First-principles data

When RuGaAl (I4mm) is calculated with DFT-r2SCAN, the elastic shear modulus is 127 GPa and the elastic modulus is 310 GPa.
When ZrCu4Al (F-43m) is calculated with DFT-r2SCAN, the elastic shear modulus is 47 GPa and the elastic modulus is 128 GPa.
When Co2InV (Fm-3m, cubic) is calculated with DFT-r2SCAN, the elastic shear modulus is 82 GPa and the elastic modulus is 211 GPa.
We ran DFT-r2SCAN on CuNbO3 (C2/m, monoclinic) and found that its elastic shear modulus is 25 GPa and its elastic modulus is 65 GPa.
When CaLa4N3O2 (R-3m, rhombohedral) is calculated with r2SCAN+rVV10, the elastic shear modulus is 66 GPa and the elastic modulus is 169 GPa.
We ran r2SCAN+rVV10 on CMgS2Tm2 (P-3m1, trigonal) and found that its elastic shear modulus is 79 GPa and its elastic modulus is 191 GPa.
We ran DFT-r2SCAN on Ga6La4O15 (Ima2, orthorhombic) and found that its elastic shear modulus is 51 GPa and its elastic modulus is 135 GPa.
When indium monoxide (InO) (I4/mmm, tetragonal) is calculated with DFT-r2SCAN, the elastic shear modulus is 27 GPa and the elastic modulus is 75 GPa.
When BaNiS2Se2Sn (P4/nbm, tetragonal) is calculated with DFT-r2SCAN, the elastic shear modulus is 14 GPa and the elastic modulus is 36 GPa.
When Ge3Y4 (I-43d, cubic) is calculated with r2SCAN+rVV10, the elastic shear modulus is 48 GPa and the elastic modulus is 118 GPa.
When Ge5N2Sr6 (Pmmn, orthorhombic) is calculated with DFT-r2SCAN, the elastic shear modulus is 34 GPa and the elastic modulus is 83 GPa.
When Al2SiSe (P-4m2) is calculated with r2SCAN+rVV10, the elastic shear modulus is 37 GPa and the elastic modulus is 94 GPa.